Simulation summary

Task: estimate the r2SCAN+rVV10 result for Cs9SbTe3 (P4/mmm).
Answer: magnetic moment 0.0 μ_B/atom